DFT results

When Th2RhC2 in I4/mmm, no. 139 is calculated with DFT (r2SCAN), the formation energy from the elements is -0.5 eV per atom.